Calculated properties

crystal	symmetry	system	method	remark	result
Tb3ZrAs4	Cmmm	-	DFT-PBEsol	-	volume 22 Å³/atom
Mo2TiS2Se4	P-3m1	on the lattice of Hf2TiS2Se4	rev-vdW-DF2	-	calculated band gap 0.0 eV
WZn6	Fm-3m	-	HSEsol	-	density of states within about 0.2 eV of the Fermi level 0.301 states/eV per atom
C10H8Cl2AuI2N2	P-1	-	r²SCAN+D3(BJ)-ATM	doubtful: a missing or small moment may come from starting with too little spin, or none	calculated band gap 0.0 eV
Ba4Cu2Au	P-1	P-1 order	optB88-vdW	doubtful: it includes the strain energy of another functional's geometry	energy relative to the C2/m order -5.626 meV/atom
InGaTe3	P61	-	DFT-r2SCAN	-	electron effective mass 0.49 m_e
C18H4Cl4As4S4	P-1	at 2 GPa	RS-DDH	-	calculated smallest direct gap 2.005 eV
Mg4ZnS5	R3m	-	DFT-PBEsol	-	formation energy -1.3 eV/atom
MgHg3Se2Te2	P3m1	-	DFT-r2SCAN	-	volume 32 Å³/atom
CoAgInBi	Pmn21	-1.5% uniaxial strain along [100]	DFT-r2SCAN	-	longest distance from In to its first shell of neighbours 2.825 Å; mean transverse strain 0.649 %
BaSrSTe	R3m	-	DFT-r2SCAN	-	calculated smallest direct gap 2.470 eV
V7Ni	I4/mmm	-	DFT-PBEsol	without LO-TO splitting	highest zone-center phonon 313 cm-1
Cu2CoS3	Pmmn	+0.5% uniaxial strain along [001]	DFT-PBEsol	-	density of states within about 0.4 eV of the Fermi level 0.667 states/eV per atom; energy relative to the unstrained cell 0.063 meV/atom; uniaxial stress, positive in tension 0.110 GPa
SnSeTe	-	two-dimensional crystal, +1% biaxial strain in its plane	DFT-HSE06	-	ionization potential 5.9 eV
chalcopyrite CuGaTe2	I-42d	+0.5% uniaxial strain along [110]	DFT-PBEsol	-	volume 27 Å³/atom
FrKNaP	P-3m1	-	DFT-HSE06	-	calculated band gap 0.4 eV
Rb2AsGeH	P21/m	-	DFT-r2SCAN	-	transverse speed of sound in a polycrystal 1.572 km/s; elastic Debye temperature 171.4 K
Ba2CaB2O6	R-3m	-	WC	-	lowest optical phonon at the zone centre (negative if imaginary) 46.72 cm⁻¹
Mg2PbZnTe4	Pm	-	DFT-PBEsol	-	formation energy -0.5 eV/atom
BiFeO3	R3m	-	DFT-r2SCAN	-	formation energy -1.4 eV/atom
Pb2HfNbO6	Fm-3m	-	OFR2	-	density of states within about 0.2 eV of the Fermi level 0.432 states/eV per atom
LaYO3	P-6m2	-	DFT (LDA)	-	hole mass (harmonic mean over directions) 1.530 m_e
TlInO2	Ima2	-	DFT-PBEsol	-	hole mass (harmonic mean over directions) 1.001 m_e
Kr	P63/mmc	-	DFT (LDA)	-	volume 38 Å³/atom
NaPuCO5	P63/mmc	-	DFT-PBEsol	-	elastic constant C44 11.34 GPa; largest spin moment on one atom 2.360 μB; Poisson's ratio (Hill average) 0.268; longitudinal speed of sound in a polycrystal 3.619 km/s; transverse speed of sound in a polycrystal 2.038 km/s; elastic Debye temperature 289.6 K
MgMnMo2O8	P2	+1% biaxial strain in the (010) plane, other dimensions held	mBJ	-	largest spin moment on one atom 4.466 μB
Ge6Si5C3	Cm	+2% uniaxial strain along [001], other dimensions held	SevenNet-0 (machine-learned potential)	doubtful: it relaxed to a cell whose proportions differ from the given one's by over 8%	energy relative to the unstrained cell 2.763 meV/atom; uniaxial stress, positive in tension 2.628 GPa
Hf2SnSiO8	Imm2	-	DFT-PBEsol	-	formation energy -2.8 eV/atom
CsCoS2	Immm	-	DFT-PBEsol	-	density of states within about 0.2 eV of the Fermi level 0.683 states/eV per atom; spin polarisation near the Fermi level -34.66 %; largest spin moment on one atom 0.444 μB
TlGaSeTe	R3m	-	r²SCAN+D3(BJ)	-	calculated smallest direct gap 0.201 eV
Mg6Zr3Sc5	Amm2	Amm2 order with 62% unlike pairs	DFT-PBEsol	-	density of states within about 0.4 eV of the Fermi level 0.847 states/eV per atom
SiGe3	P-4m2	-	HSEsol	-	calculated smallest direct gap 1.180 eV